First-principles data

At the DFT-PBE level, KNaNb2O6 [R3] shows a volume of 14.5 Å³ per atom. At the DFT-PBE level, cubic Pb2ZrHfO6 [Fm-3m] (constrained to the Pb2ZrTiO6 lattice) shows a mean electron mass of 0.27 electron masses. According to PET-OMat-S (machine-learned potential), orthorhombic WIn2B2 [Imm2] has a volume of 16.2 Å³ per atom. According to r2SCAN+rVV10, triclinic Na4CuPdF8 [P-1] (+1.6% (100) biaxial strain) has a largest spin moment on one atom of 0.764 μB.